First-principles data

Ti₂Ni₃Cu₃ (Pmm2), spin-orbit: if heavy by phonons alone in r²SCAN, at 300 K → phonon-limited electrical resistivity at 300 K 19.00 μΩ cm, r2SCAN electron mean free path at 300 K, including any spin-orbit correction 8.2 nm
Fe₈Co₂Ga (R3m) by phonons alone in PBEsol, with the spins held in order, at 300 K → phonon-limited electrical resistivity at 300 K 16.32 μΩ cm, phonon-limited electron MFP at 300 K 16.5 nm
WAlSi (Fdd2), spin-orbit: if heavy by the Boltzmann equation for a metal (on r²SCAN's electron-phonon coupling, with PBEsol's spin-orbit correction) → phonon-limited electrical resistivity at 300 K 34.10 μΩ cm, minimum over directions of the phonon-limited resistivity ρ at 300 K (r2SCAN, with SOC correction if any) 29.09 μΩ cm, r2SCAN electrical resistivity anisotropy ratio (max/min, including any SOC correction) 1.45, electron mean free path λ (300 K) 5.5 nm, τ_Drude (300 K, r2SCAN, SOC-corrected where applicable) 12.8 fs, r2SCAN resistivity of a square wire of width 8 nm at 300 K, including any spin-orbit correction 47.9 μΩ cm
L12 NiPt3 (Pm-3m) by phonons alone in PBEsol, with the spins held in order, at 300 K → phonon-limited electrical resistivity at 300 K 10.77 μΩ cm, phonon-limited electron MFP at 300 K 5.4 nm